Crystal  Space group  Functional  Remark  ΔHf [eV per atom]
trigonal HfPt2Se6  P-3m1, no. 164  PBE+D3(BJ)  -  -0.69
monoclinic Ga4TeSeS2  Pm, no. 6  PBEsol+SOC  doubtful: it includes the strain energy of another functional's geometry  -0.43
Ba3Al2In2  Immm  rVV10  doubtful: it includes the strain energy of another functional's geometry  -0.32
rhombohedral Ru4PbSi3  R3, no. 146  GGA-PBE  -  -0.19